DFT results

Formula; Functional; d(Mo–H) at the transition state for the bond being cleaved [angstrom]; Imaginary frequency of the transition state (magnitude, rigid slab) [cm-1]; Bader charge on the adsorbate in the transition state (net) [e]; ZPVE correction to the forward barrier height [eV]
reaction MoHCp(CO)* → MoCp(CO)* + H* on Mo(110); rev-vdW-DF2; 3.04; 697; -1.29; -0.04